compound; symmetry; system; method; remark; calculated lowest direct bandgap [eV]
triclinic TlTeS; P1, no. 1; -; DD-r2SCANH; -; 1.619
rhombohedral Na₂SiSeO₆; R3, no. 146; -; GW (G0W0@r2SCAN); -; 6.262
ScGaAl2N4; R3m; -; DD-r2SCANH; -; 4.393
trigonal CsScCdF₆; P312, no. 149; -; optB88-vdW; -; 5.122
AgRbBi2S4; C2; -; hybrid DFT (HSE06); -; 2.007
tetragonal Ga₂AlAs₃; I-4m2, no. 119; -; hybrid DFT (HSE06); -; 1.767
monoclinic Al₂PSb; Cm, no. 8; -; GW (G0W0@HSE06); -; 1.808
BSe; P-3m1; on the lattice of BS; HSE06+D3(BJ); -; 4.336
rhombohedral BTeF; R3m, no. 160; -; mTASK; -; 3.445
tetragonal Ag₂LuGaSe₄; I-4, no. 82; -; hybrid DFT (HSE06); -; 2.238
rhombohedral Cu₂SnCl₆; R3, no. 146; (0001)-plane biaxial strain: +1.5%; rVV10; -; 0.352
Cs2Ni4Se3S; Amm2; -; hybrid DFT (HSE06); doubtful: it relaxed to a cell whose proportions differ from the given one's by over 8%; 0.732
trigonal CsPbAlCl₆; P312, no. 149; -; TASK; -; 5.862
monoclinic GaInF₄; C2/c, no. 15; -; hybrid DFT (HSE06); -; 3.257
InAl6P7; Imm2; -; r2SCAN+D3(BJ)-ATM; -; 1.659
cubic Sr₂AlAsO₆; Fm-3m, no. 225; -; hybrid DFT (HSE06); -; 3.293